Simulation summary

Q: What does PBEsol give for δ-MoN (P63mc) (-3% biaxial strain in the (0001) plane)?
A: The density of electronic states g(E) within roughly 0.4 eV on either side of the Fermi level is 0.437 states/eV per atom, the strain energy is 39.03 meV atom⁻¹ and the mean in-plane stress σ∥ (positive = tensile) is -22.49 GPa.

Q: What does revPBE+D3(BJ) give for Al₃As₂Sb (#156)?
A: The effective mass of electrons is 0.32 m0.